Q: What does r²SCAN give for Tl3Cr2PaS6 [C2/m, No. 12]?
A: The mean Bader effective charge QB of Tl is 0.36 e, the mean Bader effective charge QB of Cr is 1.36 e, the mean Bader effective charge QB of Pa is 2.31 e and the mean Bader effective charge QB of S is -1.02 e.

Task: estimate the r²SCAN result for Ti3V2As3 [P63/mcm, No. 193].
Answer: mean Bader effective charge QB of Ti 1.17 e, mean Bader effective charge QB of V 0.76 e and mean Bader effective charge QB of As -1.68 e